a shorted capacitor of tetragonal (P4mm) KNbO3 (001) between Rh(001) electrodes, 16 cation planes thick, ending in NbO2 below and KO above, fcc Rh strained to fit the film, abrupt single-domain model, polarized toward the top interface, planes counted from the interface that the polarization points away from by r2SCAN+rVV10 (remark: not checked against measurements) => out-of-plane component of the cation–anion relative polar displacement for cation layer 13 0.15 angstrom, out-of-plane component of the cation–anion relative polar displacement for cation layer 14 0.08 angstrom, out-of-plane component of the cation–anion relative polar displacement for cation layer 15 0.17 angstrom, out-of-plane component of the cation–anion relative polar displacement for cation layer 16 -0.20 angstrom